Calculated properties

ScInN$_2$ (#12)
functional: r²SCAN
shortest In–X distance (X in the first shell): 2.295 Å
longest In–X distance (X = first-shell neighbor): 2.359 Å

MnZnTe2 (R3m)
functional: MACE-MPA-0 (machine-learned potential)
remark: not the ground state
average volume per atom: 31 Å³/atom